Computed values

compound & symmetry & measured & method & magnetization M [Bohr magnetons per atom] \\
\hline
NaCl-type GdTe & - & - & r2SCAN+rVV10 & 0.00 \\
RbBiVI6 & P312 & - & r2SCAN+U+rVV10 & 0.00 \\
orthorhombic Mo3Cr & #65 & - & r²SCAN & 0.00 \\
Gd3Mg2Au3In & Amm2 & - & r²SCAN & 0.00 \\
orthorhombic Mg2CrPd5 & #55 & - & r²SCAN & 0.00 \\
monoclinic Gd3CI3 & #11 & - & r2SCAN+rVV10 & 0.00 \\
cubic FePtAl2 & #225 & - & r²SCAN & 0.00 \\
monoclinic Y3Sc7Ir4 & #12 & - & r²SCAN & 0.00 \\
monoclinic ZnMn3O(PO4)3 & #11 & - & r2SCAN+U & 0.20 \\
rhombohedral Na4NiMn3S8 & #166 & - & r²SCAN & 0.56 \\
monoclinic CsTl2FeF6 & #14 & - & r2SCAN+U & 0.00 \\
CsCu2F5 & P21/c & - & r²SCAN & 0.00 \\
MnAu4Bi & P4/mmm & - & r²SCAN & 0.73 \\
trigonal KCuOsBr6 & #149 & - & r2SCAN+rVV10 & 0.22 \\
CuFeCr4S8 & F-43m & Fe0.5Cu0.5Cr2S4 (alloy, cation-ordered spinel, F-43m): saturation moment per atom = 0.247 μB (298 K, room temperature, not low-temperature saturation, vibrating sample magnetometer) & r²SCAN & 0.50 \\
orthorhombic RbK2IrO2 & #58 & - & r²SCAN & 0.00 \\
orthorhombic Tl2Fe3S4 & #72 & - & r²SCAN & 0.00 \\
Ba2ScZrO6 & Fm-3m & - & r²SCAN & 0.10 \\
Fe3Al5 & P4/mmm & - & r²SCAN & 0.00 \\
trigonal VCrInC & #164 & - & r²SCAN & 0.00 \\
NiPt2Zn & Cmmm & - & r²SCAN & 0.28 \\
tetragonal Rb4CuCd3F12 & #139 & - & r2SCAN+U & 0.05 \\
Ba4PdGa & C2/c & - & r²SCAN & 0.12 \\
cubic Co2GaGe & #225 & - & r²SCAN & 0.36 \\